Calculated properties

Formula, Case, Method, Remark, Calculated median gap at Γ with tail states [eV]
amorphous silicon oxycarbide with 9% C and no H (modelled as Si42C10O64), over 5 cells of 116 atoms, r²SCAN+rVV10, the glass is a bond-switching model, 5.06
Nb2O5 (amorphous), sampled over 5 simulation boxes of 105 atoms, r²SCAN+rVV10, a learned potential made the glass, 3.18
Al2O3 (amorphous), sampled over 5 simulation boxes of 110 atoms, PBE0-D3(BJ) on r²SCAN+rVV10 geometries, a learned potential made the glass, 6.23